Ag$_2$HgSiSe$_2$Te$_2$ (C2), neutral native silver interstitial, simulation box of 32 atoms | r²SCAN | largest shift of a host atom 0.688 Å
tI32-BaGe$_3$, neutral interstitial nitrogen atom, simulation box of 32 atoms | GGA-PBEsol | largest shift of a host atom 0.682 Å
ordered Ga$_{0.75}$Al$_{0.25}$P (P-1), neutral native phosphorus interstitial, simulation box of 32 atoms | r²SCAN | largest shift of a host atom 0.555 Å
BaInVF$_6$ (P3m1), neutral native vanadium interstitial, simulation box of 27 atoms | r²SCAN | largest shift of a host atom 1.907 Å